| Crystal | Case | Theory | Remark | Result |
|---|---|---|---|---|
| gas-phase dissociation benzotriazole⁺ → C6H4N3 (SMILES c1ccc2c(c1)[N]N=N2) + H⁺ | - | ωB97M-V//ωB97X-D3(BJ) | not checked against measurements | D(0 K) 9.14 eV |
| InGaZnO4 (amorphous, low density, 5.53 g/cm³) | O atom (neighbours Zn at 1.88 Å (which has 4 O), In at 2.07 Å (4 O), In at 2.18 Å (5 O); 3.01 Å from the defect) at an O vacancy holding one H (charge 0; as H on metal; the missing O was bonded to 4 In; nearest metals In at 2.1 Å, In at 2.2 Å, In at 2.6 Å, In at 2.7 Å and Ga at 3.6 Å) | LAK on r2SCAN geometries | not checked against measurements; a learned potential made the glass; this form is never the stable one in HSE06 | ¹⁷O a_iso -28.9 MHz; principal ¹⁷O hyperfine coupling constant of smallest magnitude -18.3 MHz; ¹⁷O hyperfine tensor eigenvalue of second-largest magnitude -18.7 MHz; principal value of A(¹⁷O) with the largest magnitude -49.7 MHz |
| zinc monoxide | complex of an O monovacancy and a Zn monovacancy, most stable geometry for each charge state | HSEsol | not checked against measurements | V_rel (q = 0) 8.0 Å³; slope of the defect formation energy versus biaxial strain in the (001) plane (tensile positive) for charge state 0 -97 meV/%; strain derivative of the defect formation energy under uniaxial tension along [100], charge state 0 -27 meV/% |
| Si36N22C28H54 model of a-SiCN:H at 39 at% H | reaction Si-N + HF → Si-F + H-N of one molecule with one Si-N bond, mean from a sample of 3 typical bonds | r2SCAN+rVV10 | this method missed its lab check on reaction energies; the glass is a bond-switching model; at some sites the attacked bond doesn't fully break | reaction energy relative to the gas-phase molecule and the pristine glass (negative = exothermic) -0.28 eV |
| the gas-phase ion-pair formation e⁻ + CdH2 → CdH⁺ + H⁻ + e⁻ | - | r2SCAN-D4//ωB97X-D3(BJ) | not checked against measurements | thermodynamic energy threshold E_thr at 0 K 10.01 eV |
| gaseous InMe3(OMe2)⁺ | doublet, cation of: (dimethyl ether)trimethylindium | ωB97X-D3(BJ) | - | energy of zero-point vibrations 5.104 eV |
| gas-phase dissociative ionization e⁻ + SiMe(NHMe) → SiMe⁺ + NHMe + 2 e⁻ | - | B2GP-PLYP-D3(BJ)//ωB97X-D3(BJ) | not checked against measurements | thermodynamic energy threshold E_thr at 0 K 11.23 eV |
| adsorbed CH3CH2CH2CH2 on Si-terminated NbSi2(10-12) | - | rev-vdW-DF2 | - | shortest C–Si bond length between adsorbate and surface 1.93 Å; shortest C–Nb bond length between adsorbate and surface 2.69 Å; shortest H–Nb bond length between adsorbate and surface 2.14 Å; largest C-C bond length inside the adsorbate 1.54 Å |